Simulation summary

formula  symmetry  system  functional  remark  result
Sn2TiO4  P4_2/mbc, no. 135  Ca_Sn center, substitution level 1/8  LDA  doubtful: it includes the strain energy of another functional's geometry  ΔE_sub -3.37 eV
MgScPt(001) slab  Pnma, no. 62  8.3 Å thick layer  PBEsol  -  D(E) averaged from about 0.2 eV below to about 0.2 eV above E_F 0.697 states/eV per atom
Zr3RuFe2(101) slab  P4/mmm, no. 123  12.0 Å thick layer  r2SCAN  -  magnetic moment per atom 0.37 μ_B/atom
CsNiAs  P-1, no. 2  -  HSE06  -  calculated VBM–CBM gap 0.00 eV
TaNb3As2P2(010) slab  Cm, no. 8  6.8 Å thick layer  r2SCAN  -  γ_surf 2.52 J m-2
FeCo2Ni(11-20) slab  R3m, no. 160  3.7 Å thick layer  HSE06  -  calculated VBM–CBM gap 0.00 eV
SrYCr2O8  I-4m2  neutral O vacancy (site 2 of 2), 36-atom cell, from the pure elements  HSE06  doubtful: it includes the strain energy of another functional's geometry  ΔE_f 2.66 eV
Ta2Sn3S2Se8  P3m1, no. 156  Br_S center (next to 3 Ta), substitution level 1/6  HSE06+D3(BJ)  -  D(E) averaged from about 0.4 eV below to about 0.4 eV above E_F 0.218 states/eV per atom
SnGe7  Imm2, no. 44  neutral Ge_Sn center, supercell of 32 atoms, under germanium-rich conditions  LDA  doubtful: it includes the strain energy of another functional's geometry  ΔE_f 0.43 eV
Cd8SO4SeTe2  Pm  -  PBEsol  -  atomic volume 22.0 Å³ per atom
AuCu8(100) slab  I4/mmm, no. 139  11.6 Å thick layer  r2SCAN  -  WF 4.34 eV
CsHS  I4/m  (101) surface, 12.0 Å film  rMS-RPBEl  -  calculated minimum direct band gap 3.639 eV
CsCaN3O6  R3, no. 146  neutral Cs_i center, 44-atom cell, chemical potentials of the pure elements  MACE-MPA-0 (machine-learned potential)  -  ΔE_f 0.11 eV
K5F4Cl  R-3m  neutral K vacancy (site 2 of 3), 40-atom cell, from the pure elements  SevenNet-0 (machine-learned potential)  -  ΔE_f 4.17 eV
La2CoRhO6  R-3  (11-20) surface, 11.2 Å film  HISS  -  calculated VBM–CBM gap 2.49 eV
MgZnGa  C2/m  (100) surface, 11.3 Å film  PBEsol  -  calculated VBM–CBM gap 0.00 eV
Cs2IrF2Br4  C2/m, no. 12  -  HSE06  -  calculated E_gap (HOMO-LUMO) 1.699 eV; maximum local spin moment 0.603 μ_B
CdSnSeTe  R3m  -  r2SCAN+D3(BJ)  -  lattice parameter along the a axis 4.352 Å; lattice parameter c 24.42 Å; ρ 5.444 g/cm^3; average nearest-neighbour interatomic distance 2.761 Å; average layer spacing d_avg 8.140 Å
MoFeRhNi  I-4m2, no. 119  neutral Mo_Ni center, 36-atom host supercell  r2SCAN  -  average nearest-neighbor outward relaxation at the defect site 0.039 Å; maximum change in position of a host atom 0.077 Å
MnNi4Si5Ge  Cm, no. 8  -  r2SCAN+rVV10  doubtful: it includes the strain energy of another functional's geometry  E_form -0.21 eV/atom
ZrTi3O8  P-4m2, no. 115  neutral V_Ti center (site 2 of 2), 48-atom host supercell  PBEsol  -  total spin moment m_s of the cell 3.962 μ_B; maximum local spin moment 0.646 μ_B
CoVO4(100) slab  C2/m, no. 12  11.0 Å thick layer  r2SCAN+rVV10  -  ionisation energy 8.23 eV
K2NiF4-type Ca2SiO4  I4/mmm, no. 139  Ni_Ca center, dopant: Ni, 25%  r2SCAN+rVV10  -  total spin moment m_s of the cell 2 μ_B; maximum local spin moment 1.601 μ_B
LaPd3RhHg  R3m, no. 160  -  revTPSS  -  E_form -0.52 eV/atom